First-principles data

According to r2SCAN with semicore states, an O atom (bonded to 2 In and 2 Ga at 1.86 to 2.61 Å) in amorphous InGaZnO₄ (defect-free, quenched sample 5) (remark: such values missed their lab check; a learned potential made the glass) has a ¹⁷O NMR quadrupolar coupling parameter C_Q of 4.55 MHz.
At the r2SCAN+rVV10 level, the reaction O-H* + O-Hf(NEtMe)3* → (O)2Hf(NEtMe)2* + HNEtMe (later ligand exchange; following O-H* + Hf(NEtMe)4 → O-Hf(NEtMe)3* + HNEtMe; the grafted Hf is bonded to two O and one OH of the surface) on monoclinic HfO₂(001) ALD starting surface with 7.6 bridging hydroxyls (OH) per nm² (1.06 nm² cell) shows a change in activation barrier due to zero-point energy of -0.10 eV and a zero-point vibrational energy (ZPVE) correction to the reaction energy for forming the separated products of 0.02 eV.
At the RPBE//r2SCAN+rVV10 level, the reaction O-H* + Zr(NEtMe)4 → O-Zr(NEtMe)3* + HNEtMe (first ligand exchange) on monoclinic ZrO₂(1̄11) ALD starting surface with 4.5 bridging hydroxyls (OH) per nm² (1.33 nm² cell) (remark: r2SCAN+rVV10 missed its lab check on barriers) shows an overall kinetic barrier for reaction and desorption (largest cumulative climb between any state and a later one) of 1.65 eV.
According to r2SCAN, O_i near the a-Al₂O₃/bixbyite In₂O₃(001) interface (1.9 Å into the amorphous Al2O3 from interface 2, bonded to 2 Al + 1 In at charge +2, bonded to 4 Al at charge -2) (remark: one site in one model; shallow levels aren't counted; the defect moves or rebonds away from this site; its depth differs with its charge) has a stable defect charge at EF = 0, with EF measured from the VBM of bixbyite In₂O₃ of 1 e and a lowest-energy charge state when the Fermi level lies at the conduction band edge of bixbyite In₂O₃ of -1 e.
According to rev-vdW-DF2 on r2SCAN+rVV10 geometries, the reaction Si-N + H2O → Si-OH + H-N of one molecule with one Si-N bond in a-SiCN:H (39 at.% H, Si₃₆N₂₂C₂₈H₅₄) (at one 1.77 Å bond picked for a low transition state, with the attacked Si bonded to 2 N and 2 C, and the leaving N to 1 H and 2 Si at angles of 116° and 118° to the bond) (remark: the same calculation in r2SCAN+rVV10 missed its lab check on reaction energies; the glass is a bond-switching model) has a reaction energy ΔE referenced to the isolated molecule and the bare glass, negative if favorable of -0.86 eV.
At the ωB97X-D3(BJ) level, gaseous SeH(SH)⁺ (doublet, cation of: hydrido(sulfanyl)selenium) shows an E_ZPE of 0.487 eV.
According to r2SCAN-D4//ωB97X-D3(BJ), the gas-phase dissociative ionization e⁻ + GeH3(iPr) → GeH3⁺ + iPr + 2 e⁻ (remark: not checked against measurements) has a thermochemical reaction threshold ΔE(0 K) of 10.88 eV.
According to PBE0-D3(BJ), gaseous BF3(SMe2) has a dipole moment of 5.25 D, an orbital energy of the HOMO of -8.23 eV, a calculated ΔE_HOMO-LUMO of 7.80 eV, a zero-point vibrational correction of 236.0 kJ mol⁻¹, a standard absolute molar entropy, 298 K of 388 J/(mol K) and a wavenumber of the strongest IR-active mode in the harmonic approximation of 606 cm^-1.
According to ωB97X-D3(BJ), gaseous SiCl3(OSiH3)⁻ (doublet, anion of: trichloro(siloxy)silane) has a central-atom Hirshfeld charge q(Si) of 0.22 e, a least positive Hirshfeld partial charge among the chlorine atoms of -0.32 e, a most positive Hirshfeld charge on a single Cl atom of -0.23 e, a Hirshfeld charge on the siloxo ligand of -0.35 e, a Hirshfeld spin population on the central Si atom of 0.54 and a minimum Hirshfeld atomic spin population ρs(Cl) of 0.06.
At the rev-vdW-DF2 level, substitutional N at the Rh site 2.3 Å below the Al/Rh-terminated RhAl(110) surface (N relaxes off the site) (remark: this method missed its lab check on pure metals; metastable, as the impurity lies lower away from the site) shows a formation energy of substitutional N at the Rh site relative to NH₃(g) − 3/2 H₂(g) and Rh(s) of 3.49 eV and an energy change on moving the impurity to this site from an equivalent site 4.3 Å below the surface of -0.44 eV.
At the HSE06 ΔSCF on r2SCAN geometries level, Zr replacing Si (Zr_Si) in α-quartz silica [P3₂21, no. 154] (charge 0, atom: O with 1 Si at 1.61 Å and 1 Zr at 1.94 Å, 1.9 Å from the defect) (remark: such values missed their lab check) shows a ΔBE(O 1s) vs. defect-free bulk of -1.04 eV.
According to HSE06-D3(BJ)//r2SCAN+rVV10, the etch step (*Si)SiF3 + HF(g) → *SiH + SiF4(g) (HF breaking the last Si-Si back bond; once the site has reacted with 2 HF) on Si0.5Ge0.5(100)-(2×1), with one H on each dimer atom (at a site where one Si atom starts bonded to F at 1.58, F at 1.59, F at 1.59, Si at 2.33 Å, 1.22 nm² cell) (remark: not checked against measurements; one random arrangement of the alloy) has an E_ads before reaction (negative = bound) of -0.25 eV, a reaction energy at infinite separation of both reactants and products of -1.32 eV, a reaction energy with products still adsorbed, relative to the separated reactants of -1.63 eV and an energy of the desorbed gaseous product relative to its adsorbed state of 0.31 eV.
At the PBEsol on rescaled r2SCAN geometries level, a suspended (111)-oriented film, 0.66 nm in thickness, of rhodium [Fm3̄m, no. 225] (3 atomic layers, with 8 N atoms/nm² adsorbed in an ordered layer on the top face) (remark: functionals differ widely on its moments) shows a maximum atomic magnetic moment of 0.00 μ_B.
At the scalar-relativistic MP2 level, the Rh–Re pair (neutral atoms, isolated) (lowest electronic state found, relative to the separate atoms) (remark: not checked against measurements) shows an interaction potential at an internuclear distance of 0.4 Å of 7629.7 eV.
According to transition-state theory on r2SCAN+rVV10 (no better than guessing on published processes), the initial uptake of MoCl5 after the inhibitor butanal (100 Pa; a full layer wherever it stays) on bare Mo(110) vs. a-TiO₂ (4.1 OH/nm²) (precursor at 10 Pa) (remark: this method missed its lab check on sticking probabilities; first steps on ideal surfaces, not a film's selectivity; one patch of a glass that a learned potential made; this approach missed its lab check on selectivity; uptake on Mo(110) is rough; uptake on TiO2 is rough) has a log10(R_Mo(110)/R_TiO₂) for uptake at 250 °C of -0.6.
At the PBEsol level, Ta₂OsB₂ [P4/mnc, no. 128] (r2SCAN structure) shows a vF (Fermi-surface average) of 3.60 ×10⁵ m/s.
According to BEEF-vdW on rev-vdW-DF2 geometries, an ordered monolayer of the phosphonic acid C12H27O3P (R-PO(OH)2 → RPO3H* + H*, R = dodecyl, H* on a surface anion) on bare α-Al2O3(0001) (2.56 molecules per nm², 1 per cell) (remark: this kind of calculation missed its lab check; such changes were mostly too negative; protons moved, so the layer isn't quite the equation's product; includes a rearrangement of the surface) has a surface-dipole contribution to the work function change on coating (vacuum-level step, no band bending) of -0.26 eV.
According to rev-vdW-DF2, an adlayer of acac on Al/Co-terminated CoAl(110) (1.6 nm² cell, acac: acetylacetonate) has an electron work function at a surface coverage of 1.3 nm⁻² of 4.17 eV, a Δq_Bader per adsorbate (mean, negative for electron gain) at 1.3 nm⁻² of -1.85 e, an electron work function at a surface coverage of 3.1 nm⁻² of 3.30 eV, a Δq_Bader per adsorbate (mean, negative for electron gain) at 3.1 nm⁻² of -1.91 e, an electron work function at a surface coverage of 4.4 nm⁻² of 2.57 eV and a Δq_Bader per adsorbate (mean, negative for electron gain) at 4.4 nm⁻² of -1.19 e.
At the r2SCAN + Boltzmann transport with a constant relaxation time level, V2GeC [P63/mmc] (r2SCAN structure) (remark: this method missed its lab check on Hall coefficients for a constant mean free path; the mean Hall coefficient's sign depends on the scattering that is assumed) shows an ordinary low-field Hall coefficient RH for B ∥ a at 295 K (negative for electrons) of -0.746 ×10⁻¹⁰ m³/C, a low-field ordinary Hall coefficient RH at 295 K for B ∥ c of -0.513 ×10⁻¹⁰ m³/C and an orientationally averaged weak-field ordinary Hall coefficient at 295 K of -0.668 ×10⁻¹⁰ m³/C.
At the LAK with a full core hole on r2SCAN geometries level, an O atom (of a hydroxyl; neighbours In at 2.22 Å (which has 6 O), In at 2.26 Å (6 O), In at 2.60 Å (7 O); H at 0.975 Å; 0.97 Å from the defect) at interstitial H (charge +1; as a hydroxyl; nearest metals In at 2.6 Å, In at 2.7 Å, In at 2.8 Å, Ga at 2.9 Å and In at 3.5 Å) in a-In-Ga-O (cation ratio In:Ga = 3:1) (1 eV broadening, energy scale calibrated to ZnO's measured peak) (remark: such values missed their lab check; a learned potential made the glass) shows an O K-edge XANES onset energy at σ = 0.25 Mb of 533.54 eV, an O K-edge XAS centroid (528–548 eV) of 538.90 eV, an O K-edge XAS peak position (1st of 2 peaks) of 535.7 eV and an O K-edge photoabsorption peak location (no. 2 of 2) of 538.6 eV.
At the r2SCAN-D4//ωB97X-D3(BJ) level, gas-phase ligand exchange between MoOCl₃ and BH₃ to form MoH(O)Cl₂ and BH₂Cl (remark: not checked against measurements) shows a molar reaction enthalpy ΔrH at T = 298 K of -4.8 kJ mol⁻¹.
At the rev-vdW-DF2 level, the reaction 4 AlH3(N(CH3)3)(g) + NiCp(NO)(g) → NiAl3(s) + AlCp(g) + 4 N(CH3)3(g) + 7/2 H2(g) + NH3(g) + H2O(g) (remark: this method missed its lab check, putting depositions too far uphill) shows a ΔEel for the reaction of -4.06 eV, a reaction free energy at 200 °C with each gas at 1 bar of -7.14 eV, a reaction free energy at 300 °C with each gas at 1 bar of -7.82 eV and a reaction free energy at 400 °C with each gas at 1 bar of -8.49 eV.
At the PBE0-D3(BJ)//ωB97X-D3(BJ) level, the addition reaction MoO₂Cl₂ + HCHO → Mo(HCOO)(OH)Cl₂ in the gas phase (remark: not checked against measurements) shows a molar reaction enthalpy ΔrH at T = 298 K of -55.9 kJ mol⁻¹.
According to LAK on r2SCAN geometries, an O atom (neighbours Zn at 1.94 Å (which has 4 O), In at 2.15 Å (5 O), Zn at 2.16 Å (5 O), In at 2.24 Å (5 O); 3.34 Å from the defect) at an O vacancy holding one H (charge +1; as H on metal; the missing O was bonded to 1 In and 2 Zn; nearest metals Zn at 2.0 Å, Zn at 2.2 Å, In at 2.5 Å, Zn at 3.0 Å and In at 3.1 Å) in amorphous multicomponent oxide with In, Ga and Zn cations in a mole ratio of 2:1:3 (remark: such values missed their lab check; a learned potential made the glass) has a ¹⁷O NMR quadrupolar coupling parameter C_Q of -3.59 MHz and a quadrupolar asymmetry parameter ηQ of 0.81.
According to CCSD(T)//PBE0-D3(BJ), the gas-phase reaction GeH3(tBu) → GeH4 + Me2C=CH2 (remark: not checked against measurements) has a ΔH(298 K) of reaction of 91.1 kJ mol⁻¹.
According to HSE06 on r2SCAN+rVV10 geometries, tetragonal (P42/nmc) HfO₂ doped with 6.25 at.% Ce (cation basis) (clamped to the polar phase's (111) plane at -1% biaxial strain, in its own lowest orientation, one quasi-random Hf30Ce2O64 cell) (remark: the same calculation in r2SCAN+rVV10 missed its lab check; the tetragonal cell is distorted, and is tetragonal only on average) has a relative energy (polar Pca2_1 film = 0) of 29.8 meV per formula unit.
According to transition-state theory on r2SCAN+rVV10 (no better than guessing on published processes), the initial uptake of RuO4 after the inhibitor benzenethiol (100 Pa; a full layer wherever it stays) on uncovered Cu(111) compared with a SiOCH surrogate, methylated amorphous SiO₂ carrying 2.8 Si-bound CH₃ and 1.4 OH per nm² (precursor at 10 Pa) (remark: this method missed its lab check on sticking probabilities; first steps on ideal surfaces, not a film's selectivity; one patch of a glass that a learned potential made; the slab may have a lower form; this approach missed its lab check on selectivity; uptake on SiOCH may be too low) has a log10(R_Cu(111)/R_SiOCH) for uptake at 150 °C of 7.7, a log10(R_Cu(111)/R_SiOCH) for uptake at 250 °C of 6.3 and a log10(R_Cu(111)/R_SiOCH) for uptake at 350 °C of 5.3.
According to vdW-DF2, H₂O on p(2×2)-O/Pt(111), 0.25 ML O in fcc hollows (coverage 0.94 per nm², intact) (remark: not checked against measurements) has an adsorption energy E_ads (negative = exothermic) of -0.36 eV.
At the TASK level, HfBe2 [P6/mmm] (remark: not checked against measurements; the lattice has imaginary phonons at 295 K in one or more functionals) shows an AFS (sum of spin-up and spin-down) of 34.1 Å⁻², a vF (Fermi-surface average) of 6.36 ×10⁵ m/s and an electronic density of states at the Fermi energy, N(EF) of 0.446 states/(eV atom).
According to r2SCAN-D4//ωB97X-D3(BJ), the gas-phase dissociative ionization e⁻ + SiClI → SiI + Cl⁺ + 2 e⁻ (remark: not checked against measurements) has a thermochemical reaction threshold ΔE(0 K) of 17.31 eV.
According to DD-r2SCAN, Mo on Al's site in wurtzite AlN [P63mc] (in its lowest form at each charge) (remark: not checked against measurements) has a P_min (q = -1, EF at VBM), lowest principal value of the elastic dipole tensor Pij (P > 0 for expansion) of 3.8 eV, a middle eigenvalue of the elastic dipole tensor, charge state -1, EF at the valence band maximum (positive for lattice expansion) of 17.5 eV and a largest elastic dipole eigenvalue at charge -1, Fermi energy at the valence-band maximum (positive if the lattice expands) of 20.3 eV.
At the rev-vdW-DF2 level, SiClF* → SiCl* + F* on Ni/Si-terminated NiSi(111) (remark: not checked against measurements) shows a reaction energy with each species adsorbed separately of -0.76 eV.